First-principles data

LaRhSi₂ (Cmcm, no. 63), under uniaxial strain of +1% in the [010] direction / r2SCAN / electronic density of states near the Fermi level (within about 0.2 eV) 0.507 states/eV per atom / strain energy per atom 0.770 meV/atom / uniaxial stress σ (positive in tension) 1.435 GPa
W2CoNiSi2 (R-3m) / MS-PBEl / electronic density of states near the Fermi level (within about 0.2 eV) 0.723 states/eV per atom